DFT results

DFT (PBE) predicts that a neutral Cd-on-Mg antisite in MgCd3Te4 [P3m1] (32-atom cell, from the pure elements) has a defect formation energy of 0.84 eV.